Computed values

r2SCAN meta-GGA gives monoclinic Pd8AgBi2 [C2/m, No. 12] an average QTAIM charge of Pd of -0.17 e, an average QTAIM charge of Ag of 0.13 e and an average QTAIM charge of Bi of 0.62 e.

r2SCAN meta-GGA gives TiIrAl3 [Pm-3m] an average QTAIM charge of Ti of 1.05 e, an average QTAIM charge of Ir of -4.93 e and an average QTAIM charge of Al of 1.29 e.

r2SCAN meta-GGA predicts that Sr2Pt4ZnAl3 [P-4m2] has an average QTAIM charge of Sr of 1.43 e, an average QTAIM charge of Pt of -2.17 e, an average QTAIM charge of Zn of 0.34 e and an average QTAIM charge of Al of 1.82 e.

r2SCAN meta-GGA predicts that monoclinic BaNiHfS3 [P21/m, No. 11] has an average QTAIM charge of Ba of 1.42 e, an average QTAIM charge of Ni of 0.23 e, an average QTAIM charge of Hf of 2.08 e and an average QTAIM charge of S of -1.25 e.

r2SCAN meta-GGA gives tetragonal Y2MnIr3Ge4 [P-4m2, No. 115] an average QTAIM charge of Y of 1.80 e, an average QTAIM charge of Mn of 0.60 e, an average QTAIM charge of Ir of -1.43 e and an average QTAIM charge of Ge of 0.02 e.

r2SCAN meta-GGA gives TbHS [P-6m2] an average QTAIM charge of Tb of 1.88 e, an average QTAIM charge of H of -0.60 e and an average QTAIM charge of S of -1.28 e.

r2SCAN meta-GGA gives triclinic K9Y3Si12O32F2 [P-1, No. 2] an average QTAIM charge of K of 0.88 e, an average QTAIM charge of Y of 2.33 e, an average QTAIM charge of Si of 3.33 e, an average QTAIM charge of O of -1.66 e and an average QTAIM charge of F of -0.88 e.

r2SCAN+rVV10 gives orthorhombic La5PdTe2 [Pbam, No. 55] an average QTAIM charge of La of 1.03 e, an average QTAIM charge of Pd of -2.01 e and an average QTAIM charge of Te of -1.56 e.

r2SCAN meta-GGA predicts that rhombohedral Na4In3RuO8 [R-3m, No. 166] has an average QTAIM charge of Na of 0.87 e, an average QTAIM charge of In of 1.87 e, an average QTAIM charge of Ru of 1.45 e and an average QTAIM charge of O of -1.32 e.

r2SCAN+rVV10 gives monoclinic Ta4MoSe10 [Cm, No. 8] an average QTAIM charge of Ta of 1.66 e, an average QTAIM charge of Mo of 0.97 e and an average QTAIM charge of Se of -0.76 e.

r2SCAN+U predicts that tetragonal Sr2FeSbO6 [I4/m, No. 87] has an average QTAIM charge of Sr of 1.63 e, an average QTAIM charge of Fe of 1.97 e, an average QTAIM charge of Sb of 3.05 e and an average QTAIM charge of O of -1.38 e.

r2SCAN meta-GGA predicts that hexagonal Sc3Rh3Ge2Si [P-62m, No. 189] has an average QTAIM charge of Sc of 1.60 e, an average QTAIM charge of Rh of -0.97 e, an average QTAIM charge of Ge of -1.09 e and an average QTAIM charge of Si of 0.28 e.

r2SCAN meta-GGA gives monoclinic IrSnP [P21/c, No. 14] an average QTAIM charge of Ir of -0.68 e, an average QTAIM charge of Sn of 0.78 e and an average QTAIM charge of P of -0.10 e.

r2SCAN meta-GGA gives hexagonal Sc4SiC2Bi [P-6m2, No. 187] an average QTAIM charge of Sc of 1.66 e, an average QTAIM charge of Si of -1.30 e, an average QTAIM charge of C of -2.22 e and an average QTAIM charge of Bi of -0.89 e.

r2SCAN meta-GGA predicts that monoclinic Ta2VMo6 [C2/m, No. 12] has an average QTAIM charge of Ta of 0.43 e, an average QTAIM charge of V of 0.69 e and an average QTAIM charge of Mo of -0.26 e.

r2SCAN meta-GGA predicts that rhombohedral BiMgO3 [R-3, No. 148] has an average QTAIM charge of Bi of 2.28 e, an average QTAIM charge of Mg of 1.75 e and an average QTAIM charge of O of -1.34 e.